According to r2SCAN meta-GGA, a (100)-oriented surface of La₃CuGe₂ (Pnma, no. 62) has a surface formation energy of 0.9 J/m2.
At the r2SCAN meta-GGA level, a (0001)-oriented surface of WNiP₂ (P6₃/mmc, no. 194) (spin polarisation off) shows a surface formation energy of 1.9 J/m2.
According to r2SCAN meta-GGA, a (0001)-oriented surface of hexagonal La₂O₃ has a surface formation energy of 0.8 J/m2.